Formula; Symmetry; Case; Functional; Electronic DOS in a window of about ±0.2 eV centered on the Fermi energy [states/eV per atom]
(0001)-oriented In3 Ni2 surface; #164; 5.4 Å film; GGA-PBEsol; 0.699